Computed values

Formula	Symmetry	Case	Method	Remark	ω_max(Γ) [cm-1]	observed
YNiGe	P63/mmc	-	PET-OMat-S (machine-learned potential)	without LO-TO splitting	231	-
AlIn5N3P3	P3m1	-	PBEsol	without LO-TO splitting	676	-
Ag2CaSn3	P6/mmm	using the BaAg2Sn3 cell parameters	MACE-MPA-0 (machine-learned potential)	without LO-TO splitting	124	-
SeTeZr	C2/m	ε_[100] = +1.6%, uniaxial	rVV10	without LO-TO splitting	222	-
β′-MoO3	P21/c	-2% biaxial strain in the (001) plane	PBEsol	without LO-TO splitting	1016	unstrained MoO3 (α, orthorhombic, Pnma): highest zone-centre phonon = 995 cm⁻¹ (powder, Raman-active modes only, Raman scattering)
Sr3InO	Pm-3m	-	PET-OMAD-S (machine-learned potential)	without LO-TO splitting	224	-
Pd4InGaAl4	C2/m	at 9 GPa	MACE-MPA-0 (machine-learned potential)	without LO-TO splitting	357	-
1T-titanium disulphide	P-3m1	uniaxially strained by +2% along [11-20], zero transverse strain	r²SCAN+D3(BJ)	without LO-TO splitting	370	-
CuF6Mn	R-3	using the MnAgF6 cell parameters	CHGNet 0.3.0 (machine-learned potential)	without LO-TO splitting	506	-
CdIn2SiN4	I-42m	at 15 GPa	MACE-MPA-0 (machine-learned potential)	without LO-TO splitting	821	-
CdCu2GeSe3Te	Cm	ε_[010] = -1%, uniaxial	r2SCAN	without LO-TO splitting	255	-
AuPbSb	F-43m	-	r2SCAN	without LO-TO splitting	82	-